Calculated properties

* KLiSbBr6 [P312]: r²SCAN+rVV10 shifted to the HSE06 gap refractive index at 589 nm (across c) 2.09, refractive index at 589 nm (along c) 2.03
* Ba3Sb4O [P2_1/c]: r²SCAN+rVV10 shifted to the HSE06 gap refractive index at 589 nm (along b) 3.38, refractive index at 589 nm (perpendicular to the bc plane) 3.80, refractive index at 589 nm (along c) 3.76